DFT results

Q: What does PBEsol on r2SCAN geometries give for one impact of a neutral 50 eV Kr atom on fluorinated monoclinic HfO2(-111) surface with 18.3 F atoms per nm² (impinging along the normal, aimed 0.1 Å from the highest Hf, with the line 0.54 Å from an F atom 1.8 Å over the top and 0.10 Å from an Hf atom in the top level, surface at 0 K, at maximum projectile force) (remark: not checked against measurements; one trajectory, not a mean)?
A: The P.E. w.r.t. the resting slab and a non-interacting projectile is 18.19 eV.